DFT results

Task: estimate the r2SCAN result for Ca2NiRh4As3 (P-4m2).
Answer: site-projected magnetic moment of Ni 0.70 μB

Q: What does r2SCAN+U give for Sr2TiF7 (P21/c)?
A: The site-projected magnetic moment of Ti is 0.73 μB.

Task: estimate the r2SCAN+U result for Mg<sub>2</sub>MnIrO<sub>6</sub> (R3).
Answer: site-projected magnetic moment of Mn 3.16 μB and site-projected magnetic moment of Ir -0.64 μB

Task: estimate the r2SCAN result for La<sub>12</sub>Ga<sub>5</sub>Al (Immm).
Answer: site-projected magnetic moment of Al -0.05 μB